First-principles data

Formula & Space group & System & Method & Remark & Result & expt. \\
\hline
KNaSe & P4/nmm & - & r²SCAN & - & G$_{VRH}$ 11.10 GPa; aggregate Young's modulus Y (VRH) 28.35 GPa; elastic stiffness constant C$_{11}$ 35.69 GPa; elastic stiffness constant C$_{12}$ 14.53 GPa; elastic stiffness constant C$_{13}$ 12.98 GPa & - \\
magnesium titanate & R3m & - & rigid-ion Morse (force field) & doubtful: the cell is unstable against strain in DFT & G$_{VRH}$ 31.32 GPa; aggregate Young's modulus Y (VRH) 87.46 GPa; elastic stiffness constant C$_{11}$ 273.9 GPa; elastic stiffness constant C$_{12}$ 102.2 GPa; elastic stiffness constant C$_{13}$ 60.87 GPa; elastic stiffness constant C$_{33}$ 270.1 GPa & - \\
BaSrCd$_4$Si$_4$ & Cm & - & PET-OMat-S (machine-learned potential) & - & G$_{VRH}$ 19.44 GPa; aggregate Young's modulus Y (VRH) 51.67 GPa; ν$_H$ 0.329; v$_L$ (polycrystal) 3.739 km/s; polycrystalline transverse sound velocity 1.889 km/s; elastic-constant Debye temperature T$_D$ 218.6 K & - \\
zinc hexafluorostannate & Pm & - & PBE+D3(BJ) & - & G$_{VRH}$ 15.87 GPa; aggregate Young's modulus Y (VRH) 43.33 GPa; ν$_H$ 0.365; v$_L$ (polycrystal) 4.013 km/s; polycrystalline transverse sound velocity 1.847 km/s & - \\
fluorite TiO2 & Fm-3m & - & LDA+U & - & G$_{VRH}$ 106.3 GPa; aggregate Young's modulus Y (VRH) 283.1 GPa; structural energy difference relative to the P3121 form -161.9 meV atom⁻¹; ν$_H$ 0.332 & TiO2 (phase not stated): shear modulus 115 GPa; TiO2 (rutile, P42/mnm): Young's modulus 290 GPa, Poisson's ratio 0.278 (single crystal, 298 K, Hill average from single-crystal constants, ultrasonic pulse) \\
6H-silicon carbide & P6$_3$mc & P63mc starting geometry (form 2) & vdW-DF-cx & - & G$_{VRH}$ 188.1 GPa; aggregate Young's modulus Y (VRH) 438.2 GPa; structural energy difference relative to the P$\bar{6}$m2 form -603.0 meV atom⁻¹; ν$_H$ 0.165; H$_V$ (empirical estimate) 28.40 GPa & shear modulus 195 GPa (α (mainly 6H), ceramic, hot-pressed, Al-based sintering aid, ultrasonic wave speeds), Young's modulus 410 GPa (α (mainly 6H), ceramic, 99.3% dense, sintered with 3700 ppm B, minor graphite), Poisson's ratio 0.17 (6H), Knoop hardness 2480 kgf/mm² (6H) \\
PbSnSSe & R3m & - & GGA-PBEsol & - & G$_{VRH}$ 32.17 GPa; aggregate Young's modulus Y (VRH) 81.32 GPa; elastic stiffness constant C$_{11}$ 97.87 GPa; elastic stiffness constant C$_{12}$ 29.52 GPa; elastic stiffness constant C$_{13}$ 44.76 GPa; elastic stiffness constant C$_{33}$ 82.83 GPa & - \\
H$_4$NF & P6$_3$mc & - & GGA-PBEsol & - & G$_{VRH}$ 6.32 GPa; aggregate Young's modulus Y (VRH) 17.82 GPa; elastic stiffness constant C$_{11}$ 42.35 GPa; elastic stiffness constant C$_{12}$ 29.92 GPa; elastic stiffness constant C$_{13}$ 27.32 GPa & - \\
RbSn2AsBr2 & P-6m2 & on the lattice of RbPb2AsBr2 & GGA-PBEsol & - & G$_{VRH}$ 11.95 GPa; aggregate Young's modulus Y (VRH) 31.06 GPa; elastic stiffness constant C$_{11}$ 35.74 GPa; elastic stiffness constant C$_{12}$ 19.33 GPa; elastic stiffness constant C$_{13}$ 18.25 GPa; elastic stiffness constant C$_{33}$ 52.90 GPa & - \\
Ga$_2$AlP$_2$As & P3m1 & - & GFN1-xTB (tight binding) & - & G$_{VRH}$ 34.79 GPa; aggregate Young's modulus Y (VRH) 88.67 GPa; elastic stiffness constant C$_{11}$ 119.7 GPa; elastic stiffness constant C$_{12}$ 44.48 GPa; elastic stiffness constant C$_{13}$ 34.82 GPa; elastic stiffness constant C$_{33}$ 122.4 GPa & - \\
TiC3O8 & C2 & - & MACE-MPA-0 (machine-learned potential) & - & G$_{VRH}$ 56.77 GPa; aggregate Young's modulus Y (VRH) 130.8 GPa; ν$_H$ 0.152; v$_L$ (polycrystal) 6.682 km/s; polycrystalline transverse sound velocity 4.282 km/s; elastic-constant Debye temperature T$_D$ 661.9 K & - \\
LiCuIBr & P3m1 & - & PBE+U+SOC & - & G$_{VRH}$ 8.94 GPa; aggregate Young's modulus Y (VRH) 23.83 GPa; elastic stiffness constant C$_{11}$ 41.65 GPa; elastic stiffness constant C$_{12}$ 21.54 GPa; elastic stiffness constant C$_{13}$ 13.87 GPa & - \\
SnS$_2$O$_6$ & Pa$\bar{3}$ & - & SevenNet-l3i5 (machine-learned potential) & - & G$_{VRH}$ 23.30 GPa; aggregate Young's modulus Y (VRH) 59.19 GPa; elastic stiffness constant C$_{11}$ 59.93 GPa; elastic stiffness constant C$_{12}$ 34.46 GPa; elastic stiffness constant C$_{44}$ 34.88 GPa; ν$_H$ 0.270 & - \\
hexagonal cadmium selenide & - & - & PBE+D3 & - & G$_{VRH}$ 13.40 GPa; aggregate Young's modulus Y (VRH) 36.92 GPa; elastic stiffness constant C$_{11}$ 69.14 GPa; elastic stiffness constant C$_{12}$ 44.08 GPa; elastic stiffness constant C$_{13}$ 37.05 GPa & shear modulus 15.3 GPa, Young's modulus 50 GPa, C11 70.46 GPa (hexagonal, single crystal, 298 K), C12 46.09 GPa (single crystal, 298 K), C13 39.26 GPa (wurtzite, single crystal, 298 K, adiabatic) \\
Hf$_3$Si$_3$N$_8$ & R3 & - & PET-OMat-S (machine-learned potential) & - & G$_{VRH}$ 77.31 GPa; aggregate Young's modulus Y (VRH) 200.2 GPa; elastic stiffness constant C$_{11}$ 232.8 GPa; elastic stiffness constant C$_{12}$ 100.9 GPa; elastic stiffness constant C$_{13}$ 115.0 GPa; elastic stiffness constant C$_{33}$ 377.1 GPa & - \\
InAg7O4 & C2/m & - & MACE-MPA-0 (machine-learned potential) & - & G$_{VRH}$ 1.58 GPa; aggregate Young's modulus Y (VRH) 4.69 GPa; ν$_H$ 0.481; v$_L$ (polycrystal) 2.530 km/s; polycrystalline transverse sound velocity 0.483 km/s; elastic-constant Debye temperature T$_D$ 61.56 K & - \\